Task: estimate the PBEsol result for ScNb2B6 [P6/mmm].
Answer: wavenumber of the lowest-lying optical phonon at the Brillouin zone centre (negative if imaginary) 239.2 cm⁻¹, basal-plane ρe-ph at 300 K 6.640 μΩ cm, ρph(300 K) along c 7.570 μΩ cm, EPC constant λ 0.289 and electron MFP at 300 K 16.41 nm

Q: What does HSE06 give for InAl4As2Sb3 [Cm] (+2% [010] uniaxial strain)?
A: The wavenumber of the lowest-lying optical phonon at the Brillouin zone centre (negative if imaginary) is 47.94 cm⁻¹.

Q: What does PBEsol give for CdZnSc4O8 [F-43m]?
A: The wavenumber of the lowest-lying optical phonon at the Brillouin zone centre (negative if imaginary) is 116.3 cm⁻¹, the one-third of the trace of the high-frequency dielectric tensor is 4.580, the Tr(κL)/3 at 300 K is 8.770 W/m·K, the average lattice thermal conductivity of the isotopically pure crystal at 300 K is 8.860 W/m·K, the direction-averaged n(0) is 2.140 and the optical anisotropy Δn (ne − no) is 0.000.

Q: What does HISS give for NaZr2AsTe2 [R-3m]?
A: The wavenumber of the lowest-lying optical phonon at the Brillouin zone centre (negative if imaginary) is 78.34 cm⁻¹.

Q: What does r²SCAN give for La2AlSi2 [Immm]?
A: The wavenumber of the lowest-lying optical phonon at the Brillouin zone centre (negative if imaginary) is 98.45 cm⁻¹.

Task: estimate the PBEsol result for monoclinic BaCO3 [P21/m] (at 8 GPa).
Answer: wavenumber of the lowest-lying optical phonon at the Brillouin zone centre (negative if imaginary) 103.2 cm⁻¹, one-third of the trace of the high-frequency dielectric tensor 3.522 and direction-averaged n(0) 1.877
When BaCO3 (witherite, Pnma) at ambient pressure is measured, the refractive index is 1.6 (powder, pigment, direction-averaged).

Task: estimate the r²SCAN result for LaEuPo2 [P4/mmm] (+0.75% shear strain between [001] and [100]).
Answer: wavenumber of the lowest-lying optical phonon at the Brillouin zone centre (negative if imaginary) 38.88 cm⁻¹

Q: What does r²SCAN give for α-VIr [Cmmm] (-1.5% [100] uniaxial strain)?
A: The wavenumber of the lowest-lying optical phonon at the Brillouin zone centre (negative if imaginary) is 121.0 cm⁻¹.

Q: What does PET-MAD-S 1.6 (machine-learned potential) give for La6InSn3 [Pmm2]?
A: The wavenumber of the lowest-lying optical phonon at the Brillouin zone centre (negative if imaginary) is -32.18 cm⁻¹.

Task: estimate the PET-OMAD-S+D3(BJ) (machine-learned potential) result for La4Sb2S3 [P-3m1].
Answer: wavenumber of the lowest-lying optical phonon at the Brillouin zone centre (negative if imaginary) 50.60 cm⁻¹

Q: What does PBEsol give for BaSrMgMoO6 [F-43m] (at 15 GPa)?
A: The wavenumber of the lowest-lying optical phonon at the Brillouin zone centre (negative if imaginary) is -72.02 cm⁻¹, the one-third of the trace of the high-frequency dielectric tensor is 5.049, the direction-averaged n(0) is 2.247 and the optical anisotropy Δn (ne − no) is 0.000.

Q: What does MACE-MPA-0 (machine-learned potential) give for MgCdZn2Se2S2 [C2] ((001) in-plane biaxial strain of -2.25%, no out-of-plane cell relaxation)?
A: The wavenumber of the lowest-lying optical phonon at the Brillouin zone centre (negative if imaginary) is 59.13 cm⁻¹.

Q: What does r²SCAN give for NaPS3 [Immm]?
A: The wavenumber of the lowest-lying optical phonon at the Brillouin zone centre (negative if imaginary) is -69.19 cm⁻¹, the one-third of the trace of the high-frequency dielectric tensor is 3.998 and the direction-averaged n(0) is 1.999.

Q: What does PBEsol give for MoAlO4 [Cmmm]?
A: The wavenumber of the lowest-lying optical phonon at the Brillouin zone centre (negative if imaginary) is 145.2 cm⁻¹.

Q: What does r²SCAN give for InGa2AlO6 [R-3] (+1.5% biaxial strain in the (0001) plane)?
A: The wavenumber of the lowest-lying optical phonon at the Brillouin zone centre (negative if imaginary) is 116.8 cm⁻¹, the one-third of the trace of the high-frequency dielectric tensor is 3.804, the direction-averaged n(0) is 1.950 and the optical anisotropy Δn (ne − no) is -0.172.

Task: estimate the HISS result for L12 Mg3In [Pm-3m].
Answer: wavenumber of the lowest-lying optical phonon at the Brillouin zone centre (negative if imaginary) 130.9 cm⁻¹